{"formula": "orthorhombic LaInO3", "case": "In_i defect", "xc": "DFT-HSE06", "trap level E_t − E_v (+3/+1) [eV]": 3.03, "trap depth E_c − E_t (+3/+1) [eV]": 1.27}
{"formula": "Zr6Ru7Al16(111) surface", "sg": "Fm-3m", "case": "outermost layer a half-occupied layer of Zr, subsurface 3 Al", "xc": "DFT-r2SCAN", "mean E_surf [J/m^2]": 2.00, "mean surface stress (f_xx + f_yy)/2 (tension positive) [N/m]": 1.3}
{"formula": "SrGd2O4", "sg": "Pnma", "case": "(001) surface, ending in O over O and Sr, from the bulk band edges", "xc": "DFT-HSE06", "conduction band minimum below the vacuum level [eV]": 1.1}
{"formula": "Ba3CaZn2(100) surface", "sg": "P4mm", "case": "outermost layer Ba2Zn, subsurface BaCaZn", "xc": "DFT-r2SCAN", "work function [eV]": 2.6}
{"formula": "1T-ZrS2", "sg": "P-3m1", "case": "Al_Zr defect, at the chemical potential limit most favorable to the defect", "xc": "r2SCAN+rVV10 with HSE06 band edges", "remark": "further charges may be stable", "formation energy with the Fermi level at midgap [eV]": 1.06}
{"formula": "K3P(10-11) surface", "sg": "P63/mmc", "case": "outermost layer K, subsurface 2 K", "xc": "r2SCAN+rVV10", "surface energy σ [J/m^2]": 0.3}
{"formula": "YNiSn(100) surface", "sg": "Pnma", "case": "outermost layer Y, subsurface NiSn", "xc": "DFT-r2SCAN", "change in distance of the outermost Y atoms from the slab midplane on relaxation [Å]": -0.27}
{"formula": "Ba4Si23", "sg": "Pm-3n", "case": "(211) surface, ending in Si over Ba2Si3", "xc": "DFT-r2SCAN", "work function [eV]": 3.2}
{"formula": "SnO2(110) surface", "sg": "Pbcn", "case": "outermost layer O, subsurface Sn, O and O, from the bulk band edges", "xc": "DFT-HSE06", "valence band maximum below the vacuum level [eV]": 8.7, "expt.": "SnO2 (P42/mnm): ionisation energy 8.6 eV"}
{"formula": "tetragonal Ba2YCu3O6", "sg": "P4/mmm", "case": "(101) surface, ending in CuO over Ba, from the bulk band edges", "xc": "DFT-HSE06", "conduction band minimum below the vacuum level [eV]": 2.2}
{"formula": "MgTe2O5", "sg": "Pbcn", "case": "C_O defect, Wyckoff 4c, x = 0, y = 0.44, z = 0.25, in the chemical potential limit that most favors the defect", "xc": "r2SCAN with HSE06 band edges", "remark": "further charges may be stable", "formation energy (charge +4, Fermi level at VBM) [eV]": 3.08, "formation energy (charge +3, Fermi level at VBM) [eV]": 3.38, "formation energy (charge +2, Fermi level at VBM) [eV]": 3.69, "formation energy (charge +1, Fermi level at VBM) [eV]": 4.95, "formation energy (charge 0, Fermi level at VBM) [eV]": 6.62, "formation energy (charge -1, Fermi level at VBM) [eV]": 7.23}
{"formula": "Sr6Al7O16F", "sg": "I-42d", "case": "V_O defect, 16e position (0.07, 0.19, 0.31), grown under conditions most conducive to this defect", "xc": "r2SCAN with HSE06 band edges", "remark": "further charges may be stable", "formation energy (charge +2, Fermi level at VBM) [eV]": -7.86, "formation energy (charge +1, Fermi level at VBM) [eV]": -3.02, "formation energy (charge 0, Fermi level at VBM) [eV]": 1.07}
{"formula": "CaFe2(P2O7)2", "sg": "P-1", "xc": "r2SCAN+U", "volume per atom [Å³ per atom]": 12}
{"formula": "Na2Pd3O4(011) surface", "sg": "Immm", "case": "outermost layer Pd, subsurface O, from the bulk band edges", "xc": "DFT-HSE06", "valence band maximum below the vacuum level [eV]": 4.9}
{"formula": "ScGe(010) surface", "sg": "Cmcm", "case": "outermost layer Sc, subsurface Ge", "xc": "DFT-r2SCAN", "surface energy σ [J/m^2]": 1.1}
{"formula": "Ta2Pt3Se8", "sg": "Pbam", "case": "interstitial H", "xc": "r2SCAN with HSE06 band edges", "trap level E_t − E_v (+1/0) [eV]": 1.13, "trap depth E_c − E_t (+1/0) [eV]": 0.04}